Computed values

As<sub>2</sub>IrSc<sub>6</sub> (space group P-62m), (10-10)-oriented surface, 6.3 Å thin film
functional: DFT (LDA)
remark: doubtful: it includes the strain energy of another functional's geometry
surface energy per unit area: 1.27 J/m^2

BaIrIn2 (space group Cmcm), (110) surface, 12.3 Å film
functional: DFT-PBEsol
remark: doubtful
electronic DOS in a window of about ±0.2 eV centered on the Fermi energy: 0.688 states/eV per atom

Fe<sub>2</sub>Pt<sub>3</sub>V (space group P4/mmm), (101)-oriented surface, 10.5 Å thin film
functional: DFT-r2SCAN
remark: doubtful
electronic DOS in a window of about ±0.2 eV centered on the Fermi energy: 0.669 states/eV per atom
DOS spin polarization near E<sub>F</sub>: -15.40 %
largest atomic spin magnetic moment: 3.422 μ_B

Br<sub>6</sub>GeScTl (space group P312), (11-20)-oriented surface, 10.5 Å thin film
functional: SevenNet-l3i5 (machine-learned potential)
surface energy per unit area: 0.11 J/m^2

Al<sub>3</sub>IrPt<sub>2</sub> (space group Fmmm), Zn-on-Al substitution (Zn<sub>Al</sub>) (next to 4 Al, 2 Ir and 6 Pt), 1 in every 12 substituted
functional: rev-vdW-DF2
remark: doubtful: it includes the strain energy of another functional's geometry
substitution energy E<sub>sub</sub>: 0.77 eV

KTlTe5 (space group Cm), Si substituting for Tl, 1 in 4
functional: DFT-HSE06
computed highest occupied to lowest unoccupied eigenvalue gap: 0.000 eV

NaLiBe2P2 (space group P-3m1), (11-20) surface, 7.3 Å film
functional: DFT-PBEsol
electron affinity: 3.17 eV

CuInSTe (space group Cc), (010)-oriented surface, 8.2 Å thin film
functional: GW (G₀W₀@r2SCAN)
computed lowest direct band-gap energy E<sub>dir</sub>: 1.904 eV

AgS<sub>4</sub>TlZn<sub>2</sub> (space group I-42m)
functional: PBE0
computed energy band gap: 2.10 eV

MoSeTe<sub>3</sub>Zr (space group P3m1), Sb-on-Te substitution (Sb<sub>Te</sub>) (site 3 of 3), 1 in every 12 substituted
functional: PET-OMat-S (machine-learned potential)
remark: doubtful: it includes the strain energy of another functional's geometry
substitution energy E<sub>sub</sub>: 1.09 eV

C<sub>5</sub>Hf<sub>6</sub>N<sub>2</sub>Ti (space group Cm), neutral vacant Hf site (Va<sub>Hf</sub>) (site 1 of 6), 42 atoms per supercell
functional: N12
remark: doubtful: the average over energy may be far from the value at the Fermi level itself, and can even change the other way
electronic DOS in a window of about ±0.4 eV centered on the Fermi energy: 0.164 states/eV per atom

CsK3Au2Sb2 (space group Pm), neutral Cs vacancy, 32-atom cell, from the pure elements
functional: r2SCAN+rVV10
energy of formation: 1.79 eV